First-principles data

Ca3Co2Si4O14 (space group Cm); PBE+U; largest on-site spin moment: 3.070 Bohr magnetons
Ag6 Ga1 Sb1 (space group No. 187); PET-OMAD-S (machine-learned potential); atomic volume: 18 Å3/atom
Mg2AuAg (space group Fm-3m), +3% biaxial strain in the (111) plane; LDA; atomic volume: 17 Å3/atom
Mn1 O8 Ru3 (space group No. 12); PBEsol; magnetization M: 0.1 Bohr magnetons per atom